Computed values

- interstitial O near the interface of amorphous Al2O3 on amorphous InGaZn4O7, 4.3 Å into the amorphous InGaZn4O7 from interface 1, bonded to 1 Ga + 1 In + 2 Zn at charge 0, bonded to 2 Al + 1 In + 1 Zn at charge -2: HSE06 (remark: one site in one model; shallow levels aren't counted; includes a wider rearrangement of the stack; the defect moves or rebonds away from this site; its depth differs with its charge) stable charge with the Fermi level at the VBM of amorphous InGaZn4O7 0.00 e, stable charge with the Fermi level at the CBM of amorphous InGaZn4O7 -2 e